Compound, Symmetry, Case, Functional, Result
tetragonal ScGa₃Al₂, P4/mmm, -, RPBE, E_ads(H) from RPBE -0.23 eV
Ti3MoC4, Cmmm, (201) surface, RPBE, E_ads(H) from RPBE 0.05 eV
trigonal Ti₃Cd₂B₄(0001) slab, P-3m1, slab: large, RPBE, E_ads(H) from RPBE 0.36 eV
tetragonal TiCu₅In₂(100) slab, P4/mmm, slab: large, RPBE, E_ads(H) from RPBE -0.37 eV
marcasite-type RuAs₂(101) slab, -, -, RPBE, E_ads(H) from RPBE -0.06 eV
tetragonal Ti₄TaN₄(001) slab, I4/m, -, RPBE, E_ads(H) from RPBE -0.37 eV
monoclinic ordered FeSb₀.₅As₁.₅(100) slab, P2₁, -, RPBE, E_ads(H) from RPBE -0.04 eV
hexagonal Na₂P(0001) slab, P-6m2, slab: large, RPBE, E_ads(H) from RPBE -0.04 eV; OH adsorption energy (RPBE) -0.61 eV; relative adsorption energy E_ad(H) − E_ad(OH) at the RPBE level 0.56 eV
CsCl-type RhIn(110) slab, Pm-3m, -, RPBE, E_ads(H) from RPBE -0.23 eV
niggliite (PtSn), -, (11-20) surface plane, RPBE, E_ads(H) from RPBE -0.24 eV; CO adsorption energy (RPBE) -0.72 eV; relative adsorption energy E_ad(H) − E_ad(CO) at the RPBE level 0.48 eV
UPt5Cd2, P4/mmm, (001) surface, RPBE, E_ads(H) from RPBE -0.08 eV; E_ads(S) from RPBE -1.31 eV; RPBE adsorption energy difference E_ads(H) − E_ads(S) 1.23 eV
Sc5Se6S2, P21, (001) surface, RPBE, E_ads(H) from RPBE 0.23 eV; OH adsorption energy (RPBE) -0.06 eV; relative adsorption energy E_ad(H) − E_ad(OH) at the RPBE level 0.30 eV
trigonal Li₇Pt₂Ag₉Sn₆(0001) slab, P3m1, slab: large, RPBE, E_ads(H) from RPBE -0.24 eV; E_ads(S) from RPBE -0.99 eV; RPBE adsorption energy difference E_ads(H) − E_ads(S) 0.75 eV
orthorhombic Cu₂NiIn(001) slab, Pmmn, slab: large, RPBE, E_ads(H) from RPBE -0.19 eV; E_ads(S) from RPBE -1.13 eV; RPBE adsorption energy difference E_ads(H) − E_ads(S) 0.93 eV
orthorhombic LiPt₈Cu₁₅(113) slab, Fmmm, -, RPBE, E_ads(H) from RPBE -0.42 eV; OH adsorption energy (RPBE) 0.01 eV; relative adsorption energy E_ad(H) − E_ad(OH) at the RPBE level -0.43 eV
Pt4Cu2ZnAl, P4/mmm, "(112) surface, slab: large", RPBE, E_ads(H) from RPBE -0.51 eV; OH adsorption energy (RPBE) -0.07 eV; relative adsorption energy E_ad(H) − E_ad(OH) at the RPBE level -0.44 eV